First-principles data

Crystal & Space group & Case & Functional & Remark & Result \\
\hline
BaBiInS4 & Pnma & - & r²SCAN+rVV10 & - & density 5.55 g/cm³; energy above competing phases 15 meV/atom; cohesive energy 4.01 eV/atom \\
Ag₁₂Hg₅PdGe₆S₂₄ & P1, No. 1 & - & r²SCANh & - & formation energy -0.3 eV per atom \\
Ti5N6 & Cmc21 & - & r2SCAN & - & bulk modulus 241 GPa \\
Y₃O₃TeI & P4/nmm, No. 129 & - & HSE06 & - & theoretical least direct gap 2.95 eV \\
Tl₃PbAl₇S₁₃ & R3c, No. 161 & - & r2SCAN & - & net magnetic moment 0.0 μB per atom \\
KSiON & P2₁2₁2₁, No. 19 & - & r2SCAN & - & formation energy -1.8 eV per atom \\
barium telluride & P3̄m1, No. 164 & - & HSE06 & - & theoretical band gap 2.2 eV \\
PbCd₃Si₂O₉ & P2₁/c, No. 14 & - & r2SCAN & - & formation energy -1.9 eV per atom \\
Sr4PtO6 & R-3c & - & QSGW with the vertex & - & band gap by QSGW with the vertex 5.12 eV; least direct gap by QSGW with the vertex 5.12 eV \\
Ni₆Pt & C2/m, No. 12 & - & r2SCAN & - & net magnetic moment 0.7 μB per atom \\
Ba₃SbBO₃ & P6₃/mmc, No. 194 & - & HSE06 & - & net magnetic moment 0.0 μB per atom \\
NaLa2TaO6 & P21/c & - & r2SCAN & - & electron self-trapping energy 0.69 eV; depth of the self-trapped electron's level 1.76 eV; depth of the level of an electron self-trapped on Ta 1.76 eV \\
CsV4C4 & Cmmm & - & r2SCAN & the magnetic order is undecided & net magnetic moment 0.2 μB per atom \\
MgScGaO4 & P2/m & - & HSE06 & - & formation energy -2.8 eV per atom \\
SbSi₃N₃ (101̄0) & P6₃mc, No. 186 & - & r2SCAN & - & semilocal ionisation energy 5.39 eV; semilocal electron affinity 3.56 eV \\
silicon diselenide (211) & I4̄2d, No. 122 & - & r2SCAN & perhaps lowered by a distortion & surface energy 0.1 J/m² \\
Cu4Be & P21/m & - & r2SCAN & - & theoretical band gap 0.0 eV \\
RbSrCl₃ & Pnma, No. 62 & - & HSE06 & - & theoretical least direct gap 6.69 eV \\
Ca4SnSe2S3 & P4/nmm & - & r2SCAN & - & density 3.59 g/cm³; energy above competing phases 31 meV/atom; cohesive energy 4.55 eV/atom \\
TiVC & I4̄2d, No. 122 & isolated O solute atom & r2SCAN & - & heat of solution of O on C's site -4.92 eV; heat of solution of O on C's site at saturation 0.64 eV; change of volume by one atom of O on C's site -2.2 Å³ \\
ReI3 & C2/m & - & r²SCAN+rVV10 & - & net magnetic moment 0.0 μB per atom \\
In₃GaO₆ & Ia3̄, No. 206 & - & r²SCAN+rVV10 & - & net magnetic moment 0.0 μB per atom \\
LiCa6Mg4ScS12 & C2 & - & a fit to the RPA's screening (on r²SCAN's bands) & - & inverse range of the screening 1.29 Å⁻¹ \\
Co₇Ni (111) & Fm3̄m, No. 225 & slab: large & RPBE & - & adsorption energy of H2O by RPBE -0.10 eV; adsorption energy of NH3 by RPBE -0.44 eV; adsorption energy of H2O less that of NH3 by RPBE 0.34 eV \\